First-principles data

cleavage of the Si–O bond by HF in water for the Si(OH)3-OSi(OH)3 cluster model of SiO2, 1 extra explicit H2O, etchant concentration 1 mol/L, stepwise via adduct; PBE0-D3(BJ)/SMD//B3LYP-D4 (remark: this method missed its lab check); relative free energy ΔG of the adduct INT3 at 25 °C with the separated reactants as reference 39.1 kJ mol⁻¹; Gibbs free energy of the product complex relative to the separated reactants at 25 °C 4.5 kJ mol⁻¹